Computed values

1. MgZnCdSe₂Te (P1): vdW-DF-cx (remark: doubtful: it includes the strain energy of another functional's geometry) mixing enthalpy with respect to Cm MgZn₂Se₂Te and Cm MgCd₂Se₂Te 0.965 meV atom⁻¹